formula & case & theory & remark & Arrhenius activation energy of molecular desorption (400 °C) [eV] & log10 of the prefactor of molecular desorption in s⁻¹ (400 °C) & log10 of the rate constant of molecular desorption in s⁻¹ (250 °C) & log10 of the rate constant of molecular desorption in s⁻¹ (400 °C) & log10 of the rate constant of molecular desorption in s⁻¹ (550 °C) \\
\hline
clean Cu(111) & MoCl5 adsorbed on a full inhibitor layer of pyridine (bound by pyridine → C5H4N* + ½ H2; 4.7 per nm²), 1.48 nm² supercell & transition-state theory on r2SCAN+rVV10 & not checked against measurements; each molecule is taken to wait as the bound ion; the adsorbed precursor is ionized, so this holds only at about one per cell; with estimated vibrations & 2.37 & 16.8 & -6.0 & -0.9 & 2.3 \\